Bi4V2O11 (P-1) by r²SCAN -> electron DOS effective mass 1.4 m₀, CB effective density of states at room temperature 4.1e+19 cm^-3, E_CB2 − E_CB1 0.41 eV, mh* 2.5 m₀, m*_DOS,h 4.0 m₀, valence-band effective DOS at room temperature 2e+20 cm^-3